Cl6PdZr (C2/m) by HSE06+D3 => ΔHf -1.48 eV per atom
Li3TlCl6 (C2) by r2SCAN, of the electrons alone, at long wavelengths => birefringence 0.031, index of refraction (n) 1.831
Bi2I2Sr4Te3 (R-3m) by optB86b-vdW => ΔHf -1.42 eV per atom
GeNbS4 (Pm) by r2SCAN, for the best-conducting or the mean polarisation => interband onset energy (interband ε₂ = 1, best-conducting or average polarisation) 0.58 eV